DFT results

(10-10) cleavage through a layer of substitutional Sc on Ga sites in hexagonal GaN (gallium nitride) in P63mc (wurtzite phase, Sc areal density 1.51 nm⁻², i.e. 1 per 4 in-plane primitive cells, no net charge, cleavage between atomic layers separated by 1.84 Å, mixed Ga/N termination on each side) was studied in r²SCAN (remark: not checked against measurements), where its change in relaxed work of separation per Sc atom (bulk-to-surface segregation energy, negative if embrittling) equals -0.51 eV, its relative change in relaxed cleavage energy compared with the pristine crystal equals -3.3 % and its relaxed work of separation W_sep (both surfaces combined) equals 3.59 J/m^2.